Computed values

formula  space group  method  result
Mg<sub>3</sub>La<sub>3</sub>IrPd<sub>2</sub> intermetallic  P-62m  HISS+SOC  near-Fermi-level density of states (DOS, window half-width ≈ 0.2 eV) 0.543 states/eV per atom
CuO2  R-3m  DFT (LDA)  near-Fermi-level density of states (DOS, window half-width ≈ 0.2 eV) 0.769 states/eV per atom; average electron speed at the Fermi level 2.660 10⁵ m/s; relative total energy (Cmcm phase taken as zero) 41.00 meV per atom